We ran HSE on monoclinic Cd31MnO16Te16 (C2) and found that its calculated E_gap is 0.42 eV.
We ran r²SCAN on tetragonal Cu4TiTe4 (I-42m) and found that its density is 6.31 g/cc, its energy above the lowest-energy combination of other phases is 0 meV/atom and its E_coh is 3.61 eV atom⁻¹.
When orthorhombic CoB (Cmcm) (treated as non-magnetic) is calculated with r2SCAN+rVV10, the enthalpy of formation is -0.28 eV atom⁻¹.
We ran r2SCAN+rVV10 on a (210)-oriented tetragonal ordered Mg0.8Cd0.2Te surface (I-4) and found that its E_vac − E_VBM is 5.98 eV.
We ran r²SCAN on monoclinic Ca2ScNbO6 (P2_1/c) and found that its net spin moment is 0.00 μ_B/atom.
We ran r2SCAN+rVV10 on Ba2Ag2Se3 (R-3m) and found that its density is 5.95 g/cc, its energy above the lowest-energy combination of other phases is 16 meV/atom and its E_coh is 4.10 eV atom⁻¹.
We ran r²SCAN on a (101)-oriented tetragonal BaAgSF surface (P4/nmm) and found that its surface formation energy is 0.61 J m-2.
When triclinic Au9Si2O8(NO3) (P1) is calculated with r²SCAN, the enthalpy of formation is -0.62 eV atom⁻¹.